Crystal & Space group & System & Functional & Lowest optical phonon at the zone centre (negative if imaginary) [cm⁻¹] \\
\hline
Ga3BiSeTe5 & Cm & on the lattice of BiSb3SeTe5 & rVV10 & 30.75 \\